Calculated properties

According to HSE06+D3, HfS3 (P21/m) (-1.5% uniaxial strain along [100]) has a first-shell S bond distance (max.) of 2.667 angstrom and an average transverse strain of 0.194 %. At the r2SCAN+D3(BJ) level, S (P2_1/c, No. 14) (under an applied pressure of 8 GPa) shows a first-shell S bond distance (max.) of 2.143 angstrom and a volumetric change of -23.66 %. According to HSE06+D3, C8H9NOS (P-1, No. 2) (under an applied pressure of 3 GPa) has a first-shell S bond distance (max.) of 1.661 angstrom and a volumetric change of -15.31 %. At the r²SCAN level, monoclinic AgCNS (-3% uniaxial deformation along [100]) shows a first-shell S bond distance (max.) of 1.638 angstrom and an average transverse strain of 1.299 %. According to r²SCAN, Sn4S3Te (Amm2) (+0.8% biaxial strain in the (100) plane) has a first-shell S bond distance (max.) of 3.364 angstrom. According to HSE06, MgCdHg4S6 (Cm, No. 8) (-0.8% uniaxial deformation along [100]) has a first-shell S bond distance (max.) of 2.573 angstrom and an average transverse strain of 0.280 %. At the PBEsol level, Sn5SSe4 (C2/m, No. 12) (under an applied pressure of 6 GPa) shows a first-shell S bond distance (max.) of 2.814 angstrom and a volumetric change of -8.411 %. According to r²SCAN, Pb5SnS6 (P2/m, No. 10) (under an applied pressure of 1.5 GPa) has a first-shell S bond distance (max.) of 2.982 angstrom and a volumetric change of -2.439 %.